DFT results

- low-cristobalite SiO2(101) with 4.9 single silanol groups per square nanometre, reaction O-Hf(NEt2)3* + H2O → O-Hf(NEt2)2(OH)* + HNEt2 (co-reactant's ligand exchange; following O-H* + Hf(NEt2)4 → O-Hf(NEt2)3* + HNEt2; the grafted Hf is bonded to one O and one OH of the surface), A = 1.63 nm² per surface cell: r2SCAN+rVV10 zero-point correction to E_a from the adsorbed state 0.01 eV, difference in zero-point energy between the transition state and the separated reactants 0.10 eV, ZPE(adsorbed state before reaction) − ZPE(separated reactants) 0.09 eV, ZPE(separated products) − ZPE(separated reactants) 0.12 eV
- Si(111), with one H on each top Si atom, etch step (*Si)GeI3 + HF(g) → *SiH + GeI3F(g) (HF breaking the last Ge-Si back bond), 1.15 nm² cell: r2SCAN+rVV10 zero-point vibrational energy correction to the barrier from the adsorbed state -0.15 eV, ΔZPE‡ (separated reactants → TS) -0.11 eV, ZPE correction to E_ads before reaction 0.04 eV, ZPVE correction to ΔE_rxn (separated products relative to separated reactants) 0.00 eV
- otherwise clean Si(001)-2×1, reaction H* + H* → H2(g) (recombinative desorption) at the two atoms of one dimer (Ge-H and Ge-H), 2.36 nm² cell: r2SCAN+rVV10 (remark: other bonds change too; the surface rearranged as it relaxed) ZPE correction to the barrier -0.11 eV, change in zero-point energy on reaction to the separated products -0.14 eV
- otherwise H-covered 4H-SiC(11-20), reaction CH3* + H* → CH4(g) (recombinative desorption) at two bonded surface atoms (Si-CH3 and C-H), A = 1.07 nm² per surface cell: r2SCAN+rVV10 ZPE correction to the barrier -0.15 eV, change in zero-point energy on reaction to the separated products -0.11 eV
- otherwise H-passivated Ge(110) surface, reaction GeH3* → GeH* + H2(g) (elimination from an adsorbed fragment; the group's H leaves with one of its own H atoms) at two bonded surface atoms (Ge-GeH3 and Ge-H), A = 1.36 nm² per surface cell: r2SCAN+rVV10 (remark: the saddle covers only part of the step; the surface rearranged as it relaxed) ZPE correction to the barrier -0.12 eV
- OH-terminated α-Al2O3(0001) with a bridging-OH coverage of 15.3 per nm², reaction O-H* + AlCl3 → O-AlCl2* + HCl (first ligand exchange), A = 1.37 nm² per surface cell: r2SCAN+rVV10 zero-point correction to E_a from the adsorbed state -0.14 eV, difference in zero-point energy between the transition state and the separated reactants -0.10 eV, ZPE(adsorbed state before reaction) − ZPE(separated reactants) 0.05 eV, ZPE(separated products) − ZPE(separated reactants) -0.12 eV
- β-Si3N4(0001) terminated with 6.0 NH2 and 6.0 NH groups per nm², reaction N-H* + SiH4 → N-SiH3* + H2 (first ligand exchange), A = 1.50 nm² per surface cell: r2SCAN+rVV10 zero-point correction to E_a from the adsorbed state -0.12 eV, difference in zero-point energy between the transition state and the separated reactants -0.07 eV, ZPE(adsorbed state before reaction) − ZPE(separated reactants) 0.05 eV, ZPE(separated products) − ZPE(separated reactants) -0.16 eV
- Si(001)-(2×1), bare except at the reaction site, reaction Cl* + H* → HCl(g) (recombinative desorption) at neighbouring atoms of two dimers in one row (Si-Cl and Sn-H), A = 2.36 nm² per surface cell: r2SCAN+rVV10 (remark: the saddle may be that of another motion) ZPE correction to the barrier -0.02 eV